Calculated properties

excess Sr atom in a SiC:H dielectric with 42% H, charge 0, mean over cells by PBEsol on r2SCAN geometries (remark: not checked against measurements; the glass is a bond-switching model; a lower path may be missing; charge or spin leaves the guest in some cells) => barrier to migrate 10 Å from its lowest site 2.62 eV